compound, symmetry, functional, atomic volume [Å^3/atom]
BaLaF5 (barium lanthanum fluoride), "P21/c, monoclinic", DFT (r2SCAN), 15.6